## Sc10As3Se3 (#189), neutral point defect V_Se, 32 atoms per supercell, pure elements as reference
PET-OMat-S (machine-learned potential) results
formation energy E_f: 3.88 eV

## Cs3IrO4 (#139), point defect S_O, 1 of 16 replaced
r2SCAN meta-GGA results
net spin magnetisation per cell: 8 μB
highest spin moment of any atom: 0.789 μB

## La3ZnAl3Si2 (P-62m)
HSE06 hybrid DFT results
density of electronic states g(E) within roughly 0.2 eV on either side of the Fermi level: 0.282 states/eV per atom

## Sr3SiO5 (P4/ncc), Mg substituting for Sr (6-fold site), 1 in 12
M08-SO results
theoretical widest band gap in the vicinity of the Fermi level: 7.149 eV
theoretical electronic gap between occupied and empty levels: 7.149 eV

## rocksalt aluminium arsenide
rSCAN results
density of electronic states g(E) within roughly 0.4 eV on either side of the Fermi level: 0.354 states/eV per atom

## LaRh2P2 (#154), neutral point defect P_Rh (site 2 of 2), 30-site supercell
r2SCAN meta-GGA results
density of electronic states g(E) within roughly 0.4 eV on either side of the Fermi level: 0.498 states/eV per atom

## V8AlGe2 (#12)
GGA-PBEsol results
average volume per atom: 13.3 Å^3/atom

## 4Hb-tantalum(IV) selenide (#194)
rev-vdW-DF2 results
density of electronic states g(E) within roughly 0.4 eV on either side of the Fermi level: 0.553 states/eV per atom

## rock-salt SnSe (Fm-3m), W substituting for Sn, 1 in 16
r²SCAN+rVV10 results
substitution energy E_sub: 3.13 eV

## Hf2Nb16C15 (#1), distant pair
r2SCAN meta-GGA results
shortest Hf–Hf distance: 5.429 Å

## LaZnAl (Pnma), (100) surface, 11.5 Å film
HISS results
theoretical VBM–CBM gap: 0.00 eV

## BaCa3Sb2O (I4mm)
rSCAN results
formation energy: -1.86 eV atom⁻¹

## AsSeCl (#12), freestanding sheet, 3 monolayers
rVV10 results
cleavage energy E_cl: 0.35 J/m²

## WTi2SiC4 (#6)
HSE06 hybrid DFT results
formation energy: 0.01 eV atom⁻¹

## Sc5AgS8 (#216)
HSE06 hybrid DFT results
formation energy: -1.91 eV atom⁻¹

## TiNb2 (#139), neutral point defect Nb_Ti, 27-site supercell
r²SCAN+SOC results
density of electronic states g(E) within roughly 0.4 eV on either side of the Fermi level: 1.498 states/eV per atom